| Crystal | Space group | System | Functional | Energy of formation [eV/atom] |
|---|---|---|---|---|
| EuN3Ni3 | C2/c | - | r²SCAN | -0.22 |
| BeSe3Zn2 | Cc | - | r²SCAN+rVV10 | -0.85 |
| BeC2CaO6 | P-42_1m | - | r²SCAN | -2.16 |
| TiNbCrMnNi | P1 | - | r²SCAN | -0.11 |
| MgNb2Ti | P4/nmm | - | r²SCAN | 0.04 |
| Te4TiZn2 | Pnnm | - | r²SCAN+rVV10 | -0.56 |
| Mo4O11Sr4 | C2/m | - | r²SCAN | -2.50 |
| Ba3O9Sm4 | R-3c | - | r²SCANh | -3.40 |
| SrPtSe2 | P21/c | - | r²SCAN | -1.27 |
| FNbO | R-3 | - | r²SCAN | -2.77 |
| Hf2MoO7 | P-1 | - | r²SCAN+rVV10 | -3.08 |
| CrGa2Ni2 | P4/nmm | - | r²SCAN | -0.28 |
| Be2MgO3 | P6_1 | - | r²SCAN | -2.88 |
| FeO6Pb2Ru | C2/m | - | r²SCAN | -1.30 |
| InGe2 | R-3m | - | r²SCAN | 0.01 |
| AuCu4O4P | I-4 | - | r²SCAN+rVV10 | -0.87 |
| SrW5Si3 | Pmma | - | r²SCAN | -0.16 |
| Co3VY | R-3m | - | r²SCAN | -0.07 |
| Al2CaF8 | P2_1/m | - | r²SCAN | -3.94 |
| CrO6RuSmSr | P2/c | - | r²SCAN | -2.58 |
| O5Sc2Sr2 | Pbam | - | r²SCAN | -3.45 |
| molybdenum monoxide (MoO) | P-1 | non-spin-polarized | r²SCAN | -1.49 |
| Co2GeO5 | C2/c | - | r²SCAN+U | -1.40 |
| Co2GaLi | I4/mmm | - | r²SCAN | -0.04 |
| VNiSi2 | I4/mmm | - | r²SCAN | -0.22 |
| BiLa2S5 | I4/mmm | - | r²SCAN+rVV10 | -1.52 |
| CaYCo2C2 | P-4m2 | - | r²SCAN | -0.15 |
| Sc2Si3Ti | Cmcm | - | r²SCAN | -0.81 |
| AlF7Pb | P-1 | - | r²SCAN | -2.83 |
| MgZn3S4 | C2 | - | r²SCAN | -1.00 |
| AsFeSn | Pmmn | - | r²SCAN+rVV10 | 0.10 |
| niobium(III) oxide (Nb2O3) | Pbcn | - | r²SCAN | -2.56 |